DFT results

At the rev-vdW-DF2 level, SiSe2 in P-3m1 shows a calculated energy band gap of 0.3 eV. In experiments on SiSe2 (phase not stated), the band gap is 2.4 eV. At the MACE-MPA-0 (machine-learned potential) level, Pb4Ge3Sn in Amm2 (at 1 GPa) shows an atomic volume of 33 Å³ per atom. At the PBEsol level, Mg2HfTiN4 in P-1 (P-1 order) shows a formation energy per atom of -1.5 eV per atom. At the r2SCAN level, NbMoRuCo3 in R3m shows an a of 4.739 Å, a c of 12.29 Å, a crystal density of 9.728 g/cm^3 and an average nearest-neighbor distance of 2.519 Å. According to MS0, Sc3Co2Al4 in P-6 (spins alternating (0001) planes) has a density of states within about 0.2 eV of the Fermi energy of 0.491 states/eV per atom, a spin polarisation near the Fermi level of -13.56 %, a max. atomic spin moment ms of 0.920 μB and a relative energy (reference: run with ferromagnetic initial moments) of -12.54 meV per Co atom. At the PBEsol level, VPtAl in P6_3/mmc (spins alternating (10-10) planes) (remark: doubtful) shows a net magnetic moment μ of 0.0 μB/atom. According to r²SCAN-L, CaAlBr6 in Fm-3m has a formation energy per atom of -1.3 eV per atom. At the PBEsol level, W5Ta in P4/mmm (+2% biaxial strain in the (001) plane, other dimensions held) shows a density of states within about 0.2 eV of the Fermi energy of 0.400 states/eV per atom, a total energy per atom referenced to zero strain of 26.37 meV/atom and an average in-plane stress (tensile positive) of 12.80 GPa. At the r2SCAN level, FeZn3O4 in Amm2 (spins up-up-down) shows a net magnetic moment μ of 0.2 μB/atom. According to r2SCAN, tetragonal CaTiO3 in I4/mcm (-1.5% uniaxial strain along [110]) (remark: doubtful) has a conduction-band effective mass of 0.89 mₑ. According to RS-DDH, Sr2TaNO3 in Immm (+1.5% biaxial strain in the (001) plane) has a calculated energy band gap of 1.9 eV. At the BEEF-vdW level, Pd6AuCu2Sn3 in Pmmm (-0.75% biaxial strain in the (010) plane) shows a density of states within about 0.4 eV of the Fermi energy of 0.474 states/eV per atom, a total energy per atom referenced to zero strain of 0.860 meV/atom and an average in-plane stress (tensile positive) of -0.847 GPa.